Computed values

the reaction CH3CC(O)CCHCHC* + O* → CH2CC(O)CCHCHC* + OH* on Ir(111) by r2SCAN+rVV10//rev-vdW-DF2 (remark: the same calculation in rev-vdW-DF2 missed its lab check) → activation barrier from the separately adsorbed reactants 1.36 eV
CHCHCHCC* + O* → CCHCHCC* + OH* step on the (10-11) surface of Ru by r2SCAN+rVV10//rev-vdW-DF2 (remark: the same calculation in rev-vdW-DF2 missed its lab check) → activation barrier from the separately adsorbed reactants 1.25 eV
the reaction RhCl(PF3)2* + BH2* → Rh(PF3)2* + BH2Cl* on Rh(111) by rev-vdW-DF2 (remark: this method missed its lab check; further bonds break past the saddle) → activation barrier from the separately adsorbed reactants 0.46 eV
the reaction Al(CH3CH(CH2)CH3)3* + TiBr4* → Al(CH3CH(CH2)CH3)3Br* + TiBr3* on Al-terminated Al3Ti(110) by optB88-vdW//rev-vdW-DF2 (remark: the same calculation in rev-vdW-DF2 missed its lab check; the program warned about an electronic state) → activation barrier from the separately adsorbed reactants 0.44 eV
the reaction RuCl2(CO)3* + Si* → RuCl(CO)3* + SiCl* on Ru/Si-terminated CsCl-type RuSi(110) by r2SCAN+rVV10//rev-vdW-DF2 (remark: the same calculation in rev-vdW-DF2 missed its lab check) → activation barrier from the separately adsorbed reactants 0.46 eV
CH3CH2OH* + F* → CH3CH2O* + HF* step on the (110) surface of Mo by r2SCAN+rVV10//rev-vdW-DF2 (remark: the same calculation in rev-vdW-DF2 missed its lab check; a lower minimum lies just before the saddle) → activation barrier from the separately adsorbed reactants 0.48 eV
the reaction Al(CH3CH(CH2)CH3)3* + TiI4* → Al(CH3CH(CH2)CH3)3I* + TiI3* on Al-terminated γ-TiAl(110) by rev-vdW-DF2 (remark: this method missed its lab check; an adsorbed state has a lower form, perhaps behind a barrier; the program warned about an electronic state; close to its periodic image, so may depend on the cell's size; a lower minimum lies just before the saddle; only an estimate, as no saddle converged; the top lies below the separated reactants or products) → activation barrier from the separately adsorbed reactants -0.79 eV
the reaction Al(CH3)3* + IrF6* → Al(CH3)3F* + IrF5* on Al/Ir-terminated IrAl(110) by optB88-vdW//rev-vdW-DF2 (remark: the same calculation in rev-vdW-DF2 missed its lab check; a bond is so stretched that an adsorbate may be little more than its pieces; the surface itself rearranges; the barrier may be far too high, as the path may not begin at the reactant's lowest pose; only an estimate, as no saddle converged) → activation barrier from the separately adsorbed reactants 1.00 eV
SiCl* + H* → HCl* + Si* on CoSi2 (111), Si-terminated surface by RPBE//rev-vdW-DF2 → activation barrier from the separately adsorbed reactants 1.95 eV
reaction Mo((CH3)3CNH)((CH3)3CN)(NH2)* + H* → Mo((CH3)3CN)(NH2)* + (CH3)3CNH2* on Mo/N-terminated β-Mo2N(001) by optB88-vdW//rev-vdW-DF2 (remark: the same calculation in rev-vdW-DF2 missed its lab check; the program warned about an electronic state; the saddle is only one stage's, and another may be higher; DFT didn't follow the whole path) → activation barrier from the separately adsorbed reactants 1.97 eV
W(CH3)F5* + H* → WF5* + CH4* step on the (110) surface of W by rev-vdW-DF2 (remark: this method missed its lab check; only an estimate, as no saddle converged) → activation barrier from the separately adsorbed reactants 0.06 eV
hydrogenation of the surface acac ligand to Hacac* by NH3*, leaving NH2*, on Cu(111), Hacac: acetylacetone (enol), acac: acetylacetonate by rev-vdW-DF2 (remark: this method missed its lab check; a lower minimum lies just before the saddle) → activation barrier from the separately adsorbed reactants 0.81 eV